Simulation summary

formula & symmetry & case & theory & remark & highest phonon wavenumber at q = 0 (without LO–TO splitting) [1/cm] \\
\hline
Heusler ZrPd₂Al & Fm3̄m & +3% equibiaxial strain in (001), other strain components zero & PBEsol & without LO-TO splitting & 225 \\
Mn & R-3m & at 15 GPa & CHGNet 0.3.0 (machine-learned potential) & without LO-TO splitting & 230 \\